Computed values

[harmonic transition-state theory on optB88-vdW//rev-vdW-DF2] surface step WO2Cl2* + Si* → WO2Cl* + SiCl* on the (110) face of tungsten (remark: the same calculation in rev-vdW-DF2 missed its lab check on barriers): log10(k_rev/s⁻¹) at 300 °C, per site at unit coverages = 7.5
[ωB97M-V] gas-phase reaction Mo(NtBu)2(OtBu)2 → Mo(NtBu)2(OH)(OtBu) + Me2C=CH2 (remark: not checked against measurements): one-step activation enthalpy at 298 K = 228.5 kJ/mol, single-step barrier height in Gibbs free energy at 298 K and 1 bar = 223 kJ/mol, single-step barrier height in Gibbs free energy at 500 K and 1 bar = 219 kJ/mol, single-step barrier height in Gibbs free energy at 700 K and 1 bar = 216 kJ/mol, single-step entropy of activation, ΔS‡, at 298 K and 1 bar = 19 J/(mol K)
[HSE06 hybrid DFT] interstitial O in a stack with an a-Ta2O5 dielectric, TiN(001) top and bottom electrodes and 5.2 extra O per nm², located in the electrode at a distance of 2.3 Å from interface #1, areal concentration 8.6×10¹³ cm⁻² (remark: one site in one model; the defect moves or rebonds away from this site): net Bader charge of the O atom = -1.45 e
[r2SCAN meta-GGA] amorphous 2:2:1 indium-gallium-zinc oxide, Ga atom (bonded to 4 O at 1.81 to 1.86 Å), quenched, defect-free, sample ID 1 (remark: such values missed their lab check; a learned potential made the glass; the sign means little, as η is near 1): ⁷¹Ga C_Q = 18.2 MHz, electric-field-gradient (EFG) asymmetry η = 0.98
[rev-vdW-DF2] Al/Rh-terminated RhAl(110) with adsorbed CH3C(CH2)OH: ΔE_ZPE,ads = 0.02 eV, Bader charge on the adsorbate (net) = -0.31 e, ΔΦ (after minus before adsorption) at one adsorbate per 1.01 nm² = -0.82 eV, harmonic ν_max of the adsorbate = 3394 cm^-1
[LAK on r2SCAN geometries] amorphous form of In2O3, In atom (bonded to 6 O; to 5 O without the defect; 3.00 Å from the defect) at interstitial H (charge -1; as a hydroxyl; nearest metals In at 2.7 Å, In at 2.7 Å, In at 2.8 Å, In at 3.0 Å and In at 3.1 Å) (remark: such values missed their lab check, which had only other elements; a learned potential made the glass; it may ionize in a larger cell; metals trap two of the electrons, and in HSE06 such forms are almost never as stable as charge +1; the sign means little, as η is near 1): ¹¹⁵In quadrupole coupling C_Q (eQV_zz/h) = -233 MHz
[r2SCAN+rVV10//rev-vdW-DF2] surface step Rh(CH2CHCH2)2* + O* → Rh(CH2CHCH2)* + CH2CH(CH2)O* on the (211) face of rhodium (remark: this method puts whole depositions too far uphill; the slab's lower magnetic state isn't used): ΔEr (each adsorbed species calculated separately) = 0.85 eV
[r2SCAN meta-GGA] amorphous In-Ga-Zn oxide (In:Ga:Zn = 1:1:2), Zn atom (bonded to 4 O at 1.91 to 2.07 Å), defect-free, quenched sample 2 (remark: such values missed their lab check; a learned potential made the glass): ⁶⁷Zn quadrupole coupling constant (C_Q) = 21.2 MHz, electric-field-gradient (EFG) asymmetry η = 0.35
[r2SCAN+rVV10] Ca-doped m-HfO2 (P21/c), 6.25 cat% Ca, with 3.12% compensating O vacancies, cell and ions relaxed to zero stress, single Hf30Ca2O62 SQS cell: effective CN of Ca = 5.8, mean bond length of calcium atoms = 2.261 Å, effective CN of Hf = 6.5, mean bond length of hafnium atoms = 2.121 Å, effective CN of O = 3.4, mean bond length of oxygen atoms = 2.127 Å
[r2SCAN+rVV10] amorphous SiC:H with a hydrogen content of 42 at.% (simulation cell Si40C44H60), one NH3 molecule, saddle-point configuration at the limiting constriction of one cell, centered 1.47 Å from the nearest atom of the unperturbed glass matrix, minimum contact distance 1.69 Å (H to H) (remark: the glass is a bond-switching model; a lower path may be missing): largest harmonic wavenumber of the guest species with the host immobilized = 3600 cm^-1, harmonic vibrational frequency of the guest's 2nd highest mode with the glass atoms frozen = 3530 cm^-1, 3rd highest harmonic frequency of the guest (host atoms fixed) = 3430 cm^-1, 4th highest harmonic vibrational wavenumber of the guest in the rigid glass = 1640 cm^-1, 5th highest harmonic vibrational wavenumber of the guest in the rigid glass = 1610 cm^-1, 6th highest harmonic vibrational wavenumber of the guest in the rigid glass = 1120 cm^-1
[HSE06 hybrid DFT] one N atom replacing one O atom in a-InGaZnO4 cooled at a rate of 3 K ps⁻¹, O site, original bond lengths 1.99 Å (Zn), 2.03 Å (In), 2.05 Å (In) (remark: a learned potential made the glass; not checked against measurements, and a related check on crystals missed; a single hole may be bound too weakly; one site in one model): defect correlation energy U_eff = 0.28 eV
[PBEsol ΔSCF on r2SCAN+rVV10 geometries] bare Ir(111), surface Ir atom (bonded to 9 Ir, and to Ru of the adsorbate; level with the adsorbate-free surface's top heavy atom) beside intact adsorbed RuCp2, coverage 0.98 per nm² (remark: its lab check passed, but had no case like this; partly dissociated, with a bond stretched by over 18%; at best metastable, as a reacted form is lower): Fermi-referenced Ir 4f7/2 XPS binding energy calibrated to a single measured peak = 60.42 eV, Ir 4f7/2 CLS relative to the substrate component = -0.39 eV
[r2SCAN+rVV10//rev-vdW-DF2] CHNC adsorbed on Co/Si-terminated CoSi(100) (remark: the same calculation in rev-vdW-DF2 missed its lab check; the slab's lower magnetic state isn't used): formation energy E_f with respect to gaseous CH4, NH3 and H2 = 4.06 eV
[r2SCAN meta-GGA] beta-Si3N4 (space group P63/m), Mn on Si's site: no. of unpaired e⁻ (charge +1) = 2, no. of unpaired e⁻ (charge 0) = 3, no. of unpaired e⁻ (charge -1) = 4, no. of unpaired e⁻ (charge -2) = 5, Mn site-projected magnetic moment inside the PAW augmentation sphere, defect charge +1 = 1.85 μB, Mn site-projected magnetic moment inside the PAW augmentation sphere, defect charge 0 = 2.64 μB
[r2SCAN+rVV10] MoF6/fluorinated β-Ga2O3(010) (F_t 2.9 nm⁻², F_br 8.7 nm⁻²), non-dissociative adsorption, θ = 0.73 nm⁻² (remark: the surface is metastable, as it has a lower form): surface deformation energy = 1.15 eV, adsorbate deformation energy = 1.91 eV, interaction energy of the deformed adsorbate and surface = -4.18 eV, non-local van der Waals contribution to the adsorption energy = -0.38 eV
[HSE06 on r2SCAN+rVV10 geometries] ML SnSe (structure type: SnS), at +4% strain along the zigzag axis with the other axis held, uniform polarization reversal at fixed lattice (remark: not checked against measurements; not at this method's own saddle): switching barrier Eb = 41.58 meV per 4-atom cell
[rev-vdW-DF2//r2SCAN+rVV10] non-crystalline SiO2 with 4.1 surface OH groups per square nanometer, reaction OH* + Si(nBu)(OH)3 → C4H11O3Si* + H2O (Si(nBu)(OH)3 = butyltrihydroxysilane), cell footprint 1.45 nm² (remark: r2SCAN+rVV10 missed its lab check on barriers; one patch of a glass that a learned potential made; the reference surface relaxed to a lower form; the slab has a lower form): ETS − E(separated reactants) = 0.01 eV
[ωB97M-V/SMD//B3LYP-D4] Si–O bond cleavage by NH3 in the low-k organosilicate cluster model Si(CH3)3-OSiH3 in aqueous solution, with 3 extra explicit water molecules and 1 M etchant, via an associative route (remark: this method missed its lab check): Gibbs free energy barrier at 25 °C (largest rise from the reactants or any preceding minimum) = 112.0 kJ/mol, log10 of the per-bond transition state theory rate in s⁻¹ at 25 °C in 1 M etchant = -6.8, log10 k_Eyring (second order, per bond, k in L mol⁻¹ s⁻¹, dilute limit, 25 °C) = -6.8
[RPBE//r2SCAN+rVV10] initially bare α-Al2O3(0001), after adsorbing 10.2 HBr per nm², 1.37 nm² cell (remark: a rebuilt layer, which a real surface needn't reach): modification-induced vacuum level shift, measured against the potential deep inside the slab = 2.65 eV
[RPBE//rev-vdW-DF2] SiBr2 adsorbed on the (10-12) facet of NbSi2 with Si as the terminating layer (remark: the same calculation in rev-vdW-DF2 missed its lab check): surface binding energy of the adsorbate, Eb (negative if bound) = -1.28 eV, formation energy E_f with respect to gaseous HBr, SiH4 and H2 = -1.42 eV
[DFT-LDA] 0°-aligned BN/BN bilayer (bottom layer Ab, top layer Bc), planes listed from the bottom, A/B/C for anions, vertical displacement field given as D/ε0, positive values point upward, coordinates frozen, lower vacuum potential subtracted from upper, not counting the external field's own drop (remark: not checked against measurements): electrostatic potential jump at a displacement field of -2 V/nm = -680.5 mV, electrostatic potential jump at a displacement field of -1 V/nm = -264.7 mV, electrostatic potential jump at a displacement field of -0.4 V/nm = -15.2 mV, electrostatic potential jump at a displacement field of 0 V/nm = 151.3 mV, electrostatic potential jump at a displacement field of 0.4 V/nm = 317.8 mV, electrostatic potential jump at a displacement field of 1 V/nm = 567.4 mV
[r2SCAN+rVV10] bare C54-TiSi2(001), inhibitor layer of acetic acid (bound by AcOH → C2H3O2* + H*), 1.57 nm² cell (remark: this method missed its lab check on layers' densities and losses; the slab has a lower form): reaction energy per added molecule from 0 to 0.6 per nm² = -2.67 eV, reaction energy per added molecule from 0.6 to 1.3 per nm² = -2.64 eV, reaction energy per added molecule from 1.3 to 1.9 per nm² = -2.36 eV, reaction energy per added molecule from 1.9 to 2.6 per nm² = -1.99 eV, reaction energy per added molecule from 2.6 to 3.2 per nm² = -2.36 eV, reaction energy per added molecule from 3.2 to 3.8 per nm² = -1.10 eV
[transition-state theory on rev-vdW-DF2//r2SCAN+rVV10 (no better than guessing on published processes)] bare Cu(111) versus amorphous SiO2 with 4.1 OH per nm², initial uptake of (cyclopentadienyl)tris(dimethylamido)hafnium after the inhibitor (dimethylamino)trimethylsilane (100 Pa; a layer with a one-molecule gap in each cell wherever it stays), precursor at 10 Pa (remark: this method missed its lab check on sticking probabilities; first steps on ideal surfaces, not a film's selectivity; one patch of a glass that a learned potential made; the slab has a lower form; this approach missed its lab check on selectivity; uptake on Cu(111) may be too high; uptake on SiO2 is rough): log10 of the ratio of the uptake rate on Cu(111) to that on SiO2 at 150 °C = 1.6, log10 of the ratio of the uptake rate on Cu(111) to that on SiO2 at 250 °C = 1.5
[r2SCAN+rVV10//rev-vdW-DF2] scission of CH2CHCH* into CHCHCH* and H* on the (011) face of PtSi terminated by Si (axes b < a < c) (remark: not checked against measurements): ΔEr (each adsorbed species calculated separately) = 0.21 eV